Calculated properties

Ac2Sn2O7 (actinium tin oxide) in Fd-3m by r2SCAN => density 8.18 g/cm³, signed distance to the hull of all other phases (positive above) -105 meV/atom, energy of cohesion 5.80 eV per atom
Ac3Bi2Ga3O12 (actinium bismuth gallium oxide) in Ia-3d by r2SCAN => net spin moment 0.00 μB per atom